compound  space group  system  theory  remark  result
TlDy3Te2  Immm  -  DFT (r2SCAN)  without scattering by electrons; metallic, and in good metals electrons carry most of the heat; the lattice part leaves out scattering by electrons, so may be too high  lattice thermal conductivity along a at 300 K by the Boltzmann equation in r2SCAN 8.52 W/(m K); lattice thermal conductivity along b at 300 K by the Boltzmann equation in r2SCAN 14.71 W/(m K); lattice thermal conductivity along c at 300 K by the Boltzmann equation in r2SCAN 7.76 W/(m K); mean lattice thermal conductivity with one isotope of each element at 300 K by the Boltzmann equation in r2SCAN 10.46 W/(m K); lattice thermal conductivity in its best direction at 300 K by the Boltzmann equation in r2SCAN 14.71 W/(m K)
CaMn3Al9 intermetallic  C2/m, #12  -  DFT (r2SCAN)  -  net moment 0.00 μB per atom
Na2Zn2Si2O7  Ama2, #40  (1 0 0) facet  DFT (r2SCAN)  may be polar  surface energy 1.25 J/m²
Pd3Te4 (palladium telluride)  C2/m, #12  -  r2SCAN+rVV10  -  density 8.47 g/cm³; energy above competing phases 12 meV/atom; cohesive energy 3.69 eV/atom; states at Fermi level 0.43 per eV per atom
Ba3Sc2F12  P4/mbm  -  DFT (r2SCAN)  -  bulk modulus 67 GPa
Ta4W intermetallic  I4/m, #87  (2 1 0) facet  DFT (PBEsol)  -  work function 4.55 eV
Li2HgSiTe4  I-42m, #121  -  DFT (r2SCAN)  -  calculated band gap 1.14 eV
BeCdSi2As4  I-4  -  DD-RSH-CAM with spin-orbit coupling  -  calculated excess of the least direct gap over the band gap by DD-RSH-CAM 0.04 eV
ScAg3  Pmmn  -  r2SCAN, from the optical spectrum  -  plasma energy of the free electrons 4.56 eV
Sb2O2Se  I4/mmm, #139  (0 0 1) facet  DFT (r2SCAN)  may be polar  surface energy 0.96 J/m²
Ca3Nb2O8 (calcium niobium oxide)  I41/a, #88  -  DFT (r2SCAN)  -  energy of formation -3.20 eV per atom
SrNi2P4  Fddd  (013) surface, no spin  DFT (r2SCAN)  -  work function 4.08 eV
La2PdAl4Ge2  I4/mmm  -  DFT (r2SCAN)  -  volume 21.0 Å³ per atom
Ta5W3 intermetallic  P4/mmm, #123  (1 0 3) facet  r2SCAN+rVV10  -  work function 4.63 eV
Mg2CdZnS4 (magnesium cadmium zinc sulfide)  I-42m, #121  -  hybrid DFT (HSE06)  -  calculated least direct gap 3.46 eV
In3AlSb4 (indium aluminum antimonide)  P-43m, #215  -  r2SCAN+rVV10  -  lattice thermal conductivity in its best direction at 300 K by the Boltzmann equation in r2SCAN 12.19 W/(m K)
Lu3CuO6 (lutetium copper oxide)  P-1, #2  -  hybrid DFT (HSE06)  -  volume 12.3 Å³ per atom
antiperovskite Li3OBr  Pm-3m, #221  -  DFT (r2SCAN)  -  bulk modulus 53 GPa
Sr2Sn3O8 (strontium tin oxide)  P63mc, #186  -  DFT (r2SCAN)  -  bulk modulus 107 GPa
Fe2CoAl intermetallic  F-43m, #216  -  r2SCAN+DMFT at 600 K with a fixed double counting, paramagnetic, with an assumed rate for phonons  -  resistivity at 600 K by DMFT 205 μΩ cm; Seebeck coefficient at 600 K by DMFT -16.2 μV/K
Li2CrO4  Pmn21  (110) surface, no spin  DFT (r2SCAN)  -  ionization potential 7.37 eV
ZnScGaO4 (zinc scandium gallium oxide)  R3m, #160  -  Boltzmann equation in r2SCAN  -  share of the lattice thermal conductivity that is tunnelling between modes at 300 K by the Boltzmann equation in r2SCAN 1.84 %; ratio of the best direction's lattice thermal conductivity to the worst's at 300 K by the Boltzmann equation in r2SCAN 1.71; lattice thermal conductivity in r2SCAN at 300 K in the worst direction 9.90 W/(m K); mean width of the phonons, as a share of their frequency, at 300 K by the Boltzmann equation in r2SCAN 1.94 %; mean lattice thermal conductivity at 300 K by the Boltzmann equation in r2SCAN 14.60 W/(m K)
chalcopyrite AgAlS2  I-42d, #122  -  r2SCANh  -  static permittivity 7.4
MgFeTi(PO4)3  R3c, #161  -  r2SCAN+U  without scattering by spins  lattice thermal conductivity along a at 300 K by the Boltzmann equation in r2SCAN+U 3.47 W/(m K); lattice thermal conductivity along b at 300 K by the Boltzmann equation in r2SCAN+U 3.47 W/(m K); lattice thermal conductivity along c at 300 K by the Boltzmann equation in r2SCAN+U 3.14 W/(m K); lattice thermal conductivity in its best direction at 300 K by the Boltzmann equation in r2SCAN+U 3.47 W/(m K); mean lattice thermal conductivity with one isotope of each element at 300 K by the Boltzmann equation in r2SCAN+U 3.37 W/(m K)